Task: estimate the DFT-r2SCAN result for Inᵢ migration in zirconium boride (space group No. 191).
Answer: Bader charge of In (at the transition state) -0.05 e, magnetic moment of In (at the transition state) 0 μB, relaxation volume (at the transition state) 35.6 Å³, shortest In-B distance (at the transition state) 2.31 Å and shortest In-Zr distance (at the transition state) 2.61 Å

Task: estimate the DFT-r2SCAN result for an extra In atom in densified amorphous SiO2 (charge +1, mean over cells' lowest sites) (remark: the glass is a bond-switching model).
Answer: Bader charge of In 0.92 e and net spin moment 0.0 μB

Q: What does DFT-r2SCAN give for In on Al's site in Ti2AlN (space group P63/mmc)?
A: The Bader charge of In is -1.18 e, the magnetic moment of In is 0 μB, the relaxation volume is 5.0 Å³, the shortest In-Ti distance is 2.86 Å and the shortest In-Al distance is 3.03 Å.

Task: estimate the DFT-r2SCAN result for substitutional indium on an molybdenum site in a-Mo₂C (mean across local environments, one per site) (remark: a learned potential made the glass).
Answer: Bader charge of In 0.21 e, Bader volume of In 15.9 Å³, magnetic moment of In 0 μB and distance from In to its nearest atom 2.42 Å

Q: What does DFT-r2SCAN give for the (Be_{Ga}–Te_{As}) defect complex in CuAu-I ordered In₀.₅Ga₀.₅As (space group No. 115) (In and Ga in alternate (001) planes (the real alloy is mostly random), charge 0, atom: In with 3 As at 2.60 to 2.61 Å and 1 Te at 2.84 Å, 2.8 Å from the defect)?
A: The Bader charge of In (ground state) is 0.70 e and the change in the Bader charge of In (from the perfect crystal) is -0.01 e.

Task: estimate the DFT-r2SCAN result for C on O's site next to W on In's site in bixbyite In2O3 (space group Ia-3) (charge +1, on the In site with 6 O at 2.13 to 2.23 Å).
Answer: Bader charge of In (one atom 3.9 Å from the defect's centre) 1.93 e, Bader charge of In (one atom 4.3 Å from the defect's centre) 1.93 e and Bader charge of O (one atom 4.8 Å from the defect's centre) -1.27 e

Q: What does DFT-r2SCAN give for the (N_{P}–V_{In}) defect complex in zinc-blende indium(III) phosphide (charge state -3)?
A: The Bader charge of In (mean over 3 atoms 2.8 Å from the defect's centre) is 1.00 e, the Bader charge of P (mean over 3 atoms 3.0 Å from the defect's centre) is -0.66 e, the Bader charge of In (mean over 6 atoms 4.3 Å from the defect's centre) is 0.78 e and the Bader charge of P (mean over 3 atoms 5.1 Å from the defect's centre) is -0.84 e.

Q: What does DFT-r2SCAN give for the (In_{Ga}–V_{Ga}) defect complex in monoclinic gallia (charge -3, on the Ga site with 4 O at 1.84 to 1.87 Å, the Ga site with 4 O at 1.84 to 1.87 Å, the Ga site with 4 O at 1.84 to 1.87 Å and the Ga site with 6 O at 1.94 to 2.08 Å, atom: In with 6 O at 2.08 to 2.24 Å, part of the defect)?
A: The Bader charge of In (ground state) is 1.98 e.